| Compound | Symmetry | System | Method | Remark | CBM depth below vacuum [eV] |
|---|---|---|---|---|---|
| (100)-oriented Rb$_2$PdH$_4$ surface | P4$_2$/mnm, no. 136 | 8.7 Å film | PBEsol | - | 1.57 |
| RbGeSbBr6 | P312 | (11-20) surface, 7.2 Å film | PBEsol+D3(BJ) | - | 3.41 |
| (110)-oriented thortveitite-type calcium pyroarsenate surface | - | 5.5 Å film | HISS | doubtful: the cells may differ in a second way, such as a distortion that only some of them made, so their differences needn't come from the stated change | 2.17 |
| AsSBr | P21/m | sheet, 2 layers | TASK | - | 4.38 |